First-principles data

| formula | system | theory | remark | ¹⁷O quadrupole coupling C_Q (eQV_zz/h) [MHz] |
|---|---|---|---|---|
| amorphous InGaZnO4 (cooled at 3 K/ps) | O atom (bonded to 3 In and 1 Zn at 1.99 to 2.25 Å), defect-free, quenched sample 4 | r²SCAN with semicore states | such values missed their lab check; a learned potential made the glass; the sign means little, as η is near 1 | -2.21 |